Computed values

crystal & space group & theory & remark & net spin moment [μB per atom] \\
\hline
BiTeSe & P2$_{1}$/c & DFT-r2SCAN & - & 0.00 \\
ScMgGa2 & Amm2 & DFT-r2SCAN & - & 0.00 \\
Zr$_{2}$AsTe$_{2}$ & R-3m & r2SCAN+rVV10 & - & 0.00 \\
Sr$_{16}$YSc$_{15}$O$_{40}$ & Cm & DFT-r2SCAN & - & 0.00 \\
La24Al7MoO48 & Cm & DFT-HSE06 & the magnetic order is undecided & 0.04 \\
CaRh$_{3}$Ga$_{2}$ & P6/mmm & DFT-r2SCAN & - & 0.00 \\
SrNdNi$_{2}$Ge$_{4}$ & Amm2 & DFT-r2SCAN & 4f moments left out & 0.00 \\
Bi3InTa4O16 & P2 & DFT-HSE06 & - & 0.00 \\
Zr$_{3}$BSe$_{3}$ & P2$_{1}$/m & DFT-r2SCAN & - & 0.00 \\
Pt$_{3}$Si$_{2}$ & Cmcm & DFT-r2SCAN & - & 0.00 \\
Ba$_{2}$YCoO$_{5}$ & P2$_{1}$/c & DFT-r2SCAN & - & 0.00 \\
Mg$_{4}$CdSe$_{5}$ & P3m1 & r2SCAN+rVV10 & - & 0.00 \\
GdNiAl$_{4}$ & Cmcm & DFT-r2SCAN & - & 0.00 \\
HfTa$_{4}$As$_{4}$ & I4/m & DFT-r2SCAN & - & 0.00 \\
LaCu2O4 & C2/c & DFT-HSE06 & the magnetic order is undecided & 0.00 \\
Sc$_{2}$GeSe$_{4}$ & Fd-3m & r2SCANh & - & 0.00 \\
SnTa3S6 & P63/mcm & r2SCAN+rVV10 & - & 0.00 \\
LaAu$_{4}$Zn$_{2}$ & I4/mmm & DFT-r2SCAN & - & 0.00 \\
Ba5Bi2O2 & Pnma & DFT-r2SCAN & - & 0.00 \\
AuGeTe & P-3m1 & r2SCAN+rVV10 & - & 0.00 \\
V$_{2}$O$_{5}$ & Pnma & r2SCAN+rVV10 & - & 0.00 \\
ZrNi$_{4}$Zn & F-43m & DFT-r2SCAN & - & 0.00 \\
Li$_{2}$CaAu$_{3}$ & P6$_{3}$/mmc & DFT-r2SCAN & - & 0.00 \\
Sm$_{2}$O$_{2}$Se & P-3m1 & r2SCAN+rVV10 & 4f moments left out & 0.00 \\